DFT results

alpha-AlF₃ [R3̄c], Arᵢ; DD-RSH-CAM (remark: this charge state isn't settled); nearest-neighbour Ar–F distance, charge state +2 2.18 Å; nearest-neighbour Ar–F distance, charge state +1 2.00 Å; nearest-neighbour Ar–F distance, charge state 0 2.45 Å